DFT results

Sc2Te3 [No. 70], interstitial Sc diffusion, ion charge: 3, path: the easiest / r2SCAN+rVV10 on a learned potential's paths / migration barrier 1.93 eV